First-principles data

The complex formed by a Sc-for-Zr substitution and a Cl-for-O substitution in baddeleyite (zirconium(IV) oxide) (charge +1, spin 1/2, on the O site with 3 Zr at a mean 2.09 Å, about C1 symmetry, nucleus: Sc with 6 O at 2.01 to 2.30 Å and 1 Cl at 2.41 Å, part of the defect, 2.3 Å from the atom with the most spin) was studied in DD-PBE0 on HSE06 geometries (remark: not checked against measurements; this charge is never the stable one; the sign means little, as η is near 1), where its ⁴⁵Sc quadrupolar coupling constant CQ equals 18.4 MHz.